Calculated properties

| compound | symmetry | case | functional | remark | highest optical phonon frequency at Γ [1/cm] |
|---|---|---|---|---|---|
| Hf₂ZrPbSe₈ | P3m1 | - | rVV10 | without LO-TO splitting | 236 |
| RbCu₂VS₄ | Ama2 | under +4.5% shear between [100] and [010] | MACE-MPA-0 (machine-learned potential) | without LO-TO splitting | 439 |